We ran MACE-MPA-0 (machine-learned potential) on MoWSi2C4 (P3m1) (1 + 1 superlattice) and found that its VRH shear modulus G is 92.08 GPa, its Hill Young's modulus E_H is 235.3 GPa and its frequency of the highest optical mode at Γ in the computed cell is 681.3 1/cm.